Calculated properties

The (110) surface of Hf4NbC5 (space group I4/mmm) (6.9 Å film) was studied in PBEsol, where its mean nearest-neighbor separation equals 2.227 Å, its extent of the slab's atomic coordinates along the surface normal equals 4.635 Å and its shortest nearest-neighbor distance equals 2.078 Å.

Within PBEsol, a (100) film of MgSiO3 (about 12 Å thick (on the ordered crystal's own axes), with S for the outermost O) is found to have a mean nearest-neighbor separation of 1.752 Å, a z_max − z_min of the atomic positions of 13.24 Å and a separation between a replacement atom and the closest atom in the rest of the thin film of 2.078 Å.

An ultrathin sheet of monoclinic Mo2S3Se (space group #6) (thickness of 2 layers) was studied in r2SCAN+D3(BJ), where its cleavage energy Ecl equals 0.47 J/m^2.

A neutral Co antisite on the Ni site (site 2 of 2) in orthorhombic CoNi3Si8 (space group #47) (calculated in a cell of 24 atoms) was studied in r2SCAN, where its mean density of states in a window of roughly ±0.4 eV centred on EF equals 0.151 states/eV per atom.